Calculated properties

Crystal & Space group & System & Theory & Result \\
\hline
CsCuS4 & P212121 & - & r2SCAN & formation enthalpy -0.54 eV/atom \\
PtAsP & P2$_1$3 & light: sun, lifetime: 1, gap: HSE06, bands: semilocal & a photovoltaic cell's simulation (drift-diffusion, with HSE06's gap and AMSET on r2SCAN's bands) & solar cell efficiency 6.7 %; Voc (solar illumination) 0.50 V; I$_{sc}$ per watt of incident sunlight 187 mA/W; fill factor under solar illumination 71 % \\
(110) Eu$_3$GaO surface & I4/mcm & - & r2SCAN & E$_{surf}$ 0.74 J/m2 \\
(20$\bar{2}$3) HfTiN$_2$ surface & P6$_3$/mmc & - & r2SCAN & E$_{surf}$ 2.09 J/m2 \\